{"compound": "Zn₆Zr₃HfSc₂", "space_group": "I4mm, no. 107", "system": "+2% (001) biaxial strain", "method": "PET-OMat-S (machine-learned potential)", "E_strain [meV/atom]": 3.433, "direction-averaged in-plane stress σip (positive for tension) [GPa]": 1.524}
{"compound": "SrNaSb", "space_group": "P6₃/mmc, no. 194", "system": "uniaxial [11̄00] strain of -0.5%", "method": "DFT-r2SCAN", "E_strain [meV/atom]": 0.049, "applied uniaxial stress (σ > 0 for tension) [GPa]": -0.094}
{"compound": "Be₅Hg₃S₇Se", "space_group": "P3m1, no. 156", "system": "+2.4% (101̄0) biaxial strain", "method": "DFT-r2SCAN", "E_strain [meV/atom]": 10.09, "direction-averaged in-plane stress σip (positive for tension) [GPa]": 3.602}
{"compound": "rhombohedral NbKO₃", "system": "[112̄0], [11̄00] shear strain component = +0.75%", "method": "DFT-r2SCAN", "E_strain [meV/atom]": 0.171, "tangential stress [GPa]": 0.549}
{"compound": "Bi₂SbS₂", "space_group": "C2/m, no. 12", "system": "+4.5% biaxial strain parallel to (001), zero out-of-plane strain", "method": "DFT-r2SCAN", "E_strain [meV/atom]": 20.44, "direction-averaged in-plane stress σip (positive for tension) [GPa]": 2.236}
{"compound": "HfS₃", "space_group": "Cmcm, no. 63", "system": "+2% biaxial strain parallel to (010), zero out-of-plane strain", "method": "r2SCAN+D3(BJ)", "E_strain [meV/atom]": 7.794, "direction-averaged in-plane stress σip (positive for tension) [GPa]": 3.030}
{"compound": "Sc₂Mg₂O₅", "space_group": "P6₃/mmc, no. 194", "system": "uniaxial [11̄00] strain of -1.5%", "method": "rigid-ion Morse (force field)", "E_strain [meV/atom]": 0.856, "applied uniaxial stress (σ > 0 for tension) [GPa]": -1.430}
{"compound": "In₂YRbBr₆", "space_group": "R3, no. 146", "system": "+0.8% (101̄0) biaxial strain", "method": "DFT-PBEsol", "E_strain [meV/atom]": 0.086, "direction-averaged in-plane stress σip (positive for tension) [GPa]": 0.058}